Computed values

Calculations on NaMgAs (space group P4/nmm) ((001) plane strained biaxially by +2.4%, remaining dimensions unchanged) with PBE+D3(BJ) yield an energy relative to the unstrained cell of 7.598 meV/atom and a mean in-plane stress, positive in tension of 2.019 GPa.
With PBE, we obtain for MnFe2Ni2 (space group P4/mmm) ([001] axis strained uniaxially by -2.25%) (remark: doubtful) a density of states within about 0.2 eV of the Fermi level of 0.925 states/eV per atom, a spin polarisation near the Fermi level of -7.12 %, a largest spin moment on one atom of 3.110 μB, an energy relative to the unstrained cell of 1.943 meV/atom and a uniaxial stress, positive in tension of -2.175 GPa.
With PBE, we obtain for Ga5AlN5P (space group P3m1) (+1.5% biaxial strain in the (0001) plane) a lattice constant a of 3.348 Å, a lattice constant c of 16.31 Å, a density of 4.998 g/cm³, a mean distance to the nearest neighbour of 2.008 Å, a shortest distance from N to its first shell of neighbours of 1.969 Å and a longest distance from N to its first shell of neighbours of 2.025 Å.
With HSE06, we obtain for SnSi7 (space group Pmm2) (fixed GeSi7 cell) (remark: doubtful: the step to a band edge, which was taken from another method's bands, may not hold here) a calculated smallest direct gap of 0.775 eV.
With PBEsol, we obtain for WNb2SnS8 (space group C2/m) (on the lattice of WTi2SnS8) a density of states within about 0.4 eV of the Fermi level of 0.400 states/eV per atom.
With GW (G0W0@PBE), we obtain for AlIn3N4 (space group P-43m) a calculated band gap of 0.94 eV.
Calculations on a freestanding sheet of ZrSnS2Se2 (uniaxial Δa/a_0 = +1%, with a the shortest lattice vector) with PBE (remark: doubtful) yield a work function of 6.15 eV.
Calculations on PtAuSn2 (space group P-3m1) with r2SCAN yield a calculated band gap of 0.00 eV.